Computed values

According to r²SCAN, the (001) surface of ScGe (space group I41/amd) (10.0 Å film) has a mean nearest-neighbor separation of 2.762 Å, an extent of the slab's atomic coordinates along the surface normal of 7.597 Å and a shortest interatomic distance of 2.756 Å.
At the HSE03 level, PtNi2Si4 (space group R-3m) shows a density of states N(E) averaged over approximately E_F ± 0.2 eV of 0.226 states/eV per atom.